With HSE06 with spin-orbit coupling, on the junction's k-mesh, we obtain for In2SeS (R3m, No. 160) (donors: 5, acceptors: 5, bias: 0.3) a computed band gap of the junction's crystal, with spin-orbit coupling of 1.56 eV.

With r2SCAN meta-GGA, we obtain for AuO2 (P42/mnm, No. 136) a density of 10.73 g/cm³, an energy above competing phases of 231 meV/atom, a cohesive energy of 2.93 eV/atom and a states at Fermi level of 0.28 per eV per atom.

Calculations on KTmO2 (P63/mmc) with HSE06 hybrid DFT yield a density of 6.47 g/cm³ and an energy above competing phases of -149 meV/atom.

With perturbation theory (r²SCAN), we obtain for Al2HgSiSb4 (I-42m, No. 121) (temperature: 600, bands: hse06, carriers: electrons, doping: 19) an electronic permittivity, as AMSET was given it of 14.1.

With r2SCAN meta-GGA, we obtain for Ti2Al2Y2SrBaO12 (Cm, No. 8) a shear modulus of 111 GPa and a Young's modulus of 277 GPa.

Calculations on Cd3Li2GeTe3Se3 (P1, No. 1) with r2SCAN meta-GGA yield a computed band gap of 1.13 eV.

Calculations on BaGe2Sb2 (P42mc, No. 105) with r2SCAN meta-GGA yield a net magnetic moment of 0.00 μB per atom.

With Boltzmann equation in PET-MAD, on a structure that the potential relaxed and DFT didn't, we obtain for InCdPS (R3m, No. 160) (temperature: 300) a share of the lattice thermal conductivity that is tunnelling between modes at 300 K by the Boltzmann equation in a learned potential of 0.41 %, a share of the heat-carrying phonons' scattering that is by four-phonon collisions at 300 K by the Boltzmann equation in a learned potential of 24.3 %, a free path beyond which half of the heat is carried at 300 K by the Boltzmann equation in a learned potential of 206.2 nm, a lattice thermal conductivity along a at 300 K by the Boltzmann equation in a learned potential of 17.26 W/(m K), a lattice thermal conductivity along b at 300 K by the Boltzmann equation in a learned potential of 17.26 W/(m K) and a lattice thermal conductivity along c at 300 K by the Boltzmann equation in a learned potential of 16.39 W/(m K).

With r²SCANh, we obtain for Ga4CdON4 (R3m, No. 160) a computed band gap of 2.13 eV.

Calculations on GaTeI (Pmn21, No. 31) with HSE06+D3 yield a computed least direct gap of 2.63 eV, a density of 5.42 g/cm³ and an energy above competing phases of -36 meV/atom. When GaTeI (phase not stated) is measured, the density is 4.75 g/cm³.

Calculations on In2SeS2 (I41md, No. 109) with AMSET without the carriers' screening of phonons (r²SCAN's bands fitted to HSE06's, with spin-orbit coupling) yield a share of polar phonons in the pure crystal's scattering of holes at 900 K of 94 %, a ratio of the best axis's peak power factor with holes at 900 K by AMSET to the worst axis's at that doping of 2.2, a peak power factor with holes at 900 K by AMSET along the best axis of 1.3 μW/(cm K²), a conductivity with 10¹⁹ holes per cm³ at 900 K by AMSET of 0.00 S/cm and a mobility with 10¹⁹ holes per cm³ at 900 K by AMSET of 0.0 cm²/(V s).

With DFT (PBEsol), we obtain for the (331) surface of Li2NiSi (F-43m) (no spin) a surface energy of 1.13 J/m².

With r²SCAN, with independent particles, we obtain for SnTi3C2 MAX phase (gap: HSE06, wavelength: 280, period: 113, width: 34, height: 169) a film's refractive index n at 280 nm of 2.52 and a film's extinction coefficient k at 280 nm of 2.73.

With DFT (PBEsol), we obtain for AlBe2Ir (Fm-3m, No. 225) a shear modulus of 42 GPa and a Young's modulus of 118 GPa.

With rev-vdW-DF2, we obtain for MgTl2F4 (I4/mmm, No. 139) a volume of 16.6 Å³ per atom.

Calculations on Al2Co7Fe2B8 (Immm, No. 71) with r2SCAN meta-GGA yield a bulk modulus of 240 GPa.

With r²SCAN+rVV10, we obtain for a PdNa2Se2(010) slab (Cmc21, No. 36) a surface energy of 0.62 J/m².

Calculations on Zr3SeS5 (P31m, No. 157) with r²SCAN+rVV10 yield a bulk modulus of 36 GPa.

With r²SCAN+rVV10, we obtain for a Sn4PS2Cl(001) slab (C2, No. 5) a surface energy of 0.26 J/m².

Calculations on Li2O (I41/amd) (temperature: 300, grain: 20) with HSE06 hybrid DFT yield a lattice thermal conductivity in its best direction at 300 K by the Boltzmann equation in HSE06 of 22.75 W/(m K), a mean lattice thermal conductivity with one isotope of each element at 300 K by the Boltzmann equation in HSE06 of 20.10 W/(m K), a share of the heat-carrying phonons' scattering that is by four-phonon collisions at 300 K by the Boltzmann equation in HSE06 of 8.5 %, a free path beyond which half of the heat is carried at 300 K by the Boltzmann equation in HSE06 of 20.1 nm, a lattice thermal conductivity along a at 300 K by the Boltzmann equation in HSE06 of 22.75 W/(m K) and a lattice thermal conductivity along b at 300 K by the Boltzmann equation in HSE06 of 22.75 W/(m K).

With r2SCAN meta-GGA, we obtain for La4O4Se2S (Amm2) a formation energy of -3.13 eV per atom.

With HSE06 hybrid DFT, we obtain for AlCuGeSiAs4 (I-4, No. 82) a net magnetic moment of 0.00 μB per atom.

With r2SCAN meta-GGA, we obtain for a Pt2SrGe2(010) slab (P21/c, No. 14) (remark: perhaps lowered by a distortion) a surface energy of 0.94 J/m².

With HSE06 hybrid DFT, we obtain for Pa2MgO6 (C2/c, No. 15) a volume of 12.3 Å³ per atom.